Simulation summary

crystal & space group & functional & remark & E − E_1T [meV atom⁻¹] \\
\hline
hexagonal hafnium diselenide (HfSe$_2$) & P6$_3$/mmc & LDA & doubtful: it includes the strain energy of another functional's geometry & 171.9 \\
hexagonal chromium diselenide (CrSe$_2$) & P6$_3$/mmc & LDA (VWN) & doubtful: it includes the strain energy of another functional's geometry & -153.4 \\
orthorhombic magnesium chloride (MgCl$_2$) & Cmcm & LDA & doubtful: it includes the strain energy of another functional's geometry & 230.7 \\
hexagonal hafnium disulfide (HfS$_2$) & P6$_3$/mmc & vdW-DF-C09 & - & 216.7 \\